compound & symmetry & functional & calculated bandgap energy [eV] \\
\hline
AlInSiO$_{4}$ & P6$_{3}$ & HSE06 & 4.47 \\